{"compound": "Si(nPr)(OMe)3 adsorbed on amorphous SiO2 with 4.1 Si-CH3 per nm²", "system": "coverage 0.69 per nm², intact", "method": "rev-vdW-DF2//r2SCAN+rVV10", "remark": "not checked against measurements; one small patch, and a learned potential made the glass", "adsorption energy (negative if bound) [eV]": -0.69}